{"compound": "Ni2AgSn2", "space_group": "P3m1", "method": "GGA-PBEsol", "DOS near EF (about ±0.2 eV) [states/eV per atom]": 0.365}
{"compound": "Pb2TiSnO6", "space_group": "P4/mmm, tetragonal", "system": "at 4 GPa", "method": "GGA-PBE", "theoretical Eg [eV]": 2.3}
{"compound": "SrPbTi2O6", "space_group": "P4/mmm, tetragonal", "system": "+1.5% biaxial strain parallel to (001)", "method": "r²SCAN", "unit-cell parameter a [angstrom]": 3.984, "c-axis lattice parameter [angstrom]": 7.778, "crystal density [g/cm3]": 6.543, "mean distance to the closest neighbouring atom [angstrom]": 2.130, "min. Sr–1NN distance [angstrom]": 2.760, "distance from Sr to its farthest first-shell neighbor [angstrom]": 2.817}
{"compound": "Ru2IrAg", "space_group": "C2/m, monoclinic", "method": "SevenNet-l3i5 (machine-learned potential)", "frequency of the lowest Γ-point optical mode (negative values denote imaginary frequencies) [cm^-1]": 64.87}
{"compound": "ordered In0.5Ga0.5Se0.5Te0.5", "space_group": "C2, monoclinic", "method": "MACE-MPA-0 (machine-learned potential)", "ΔEf [eV/atom]": -0.4}
{"compound": "CdInAlSe4", "system": "2D sheet, fixed CdInAlS4 cell", "method": "PBE+D3(BJ)", "me* [mₑ]": 0.16}
{"compound": "Sr3Ti2HfO9", "space_group": "P4/mmm, tetragonal", "system": "+0.75% biaxial strain parallel to (001)", "method": "PET-OMat-S (machine-learned potential)", "V/N [Å³/atom]": 13}
{"compound": "Ba3Nb2SnO9", "space_group": "P4/mmm", "method": "MACE-MPA-0 (machine-learned potential)", "remark": "without LO-TO splitting", "top zone-centre optical mode [cm^-1]": 523}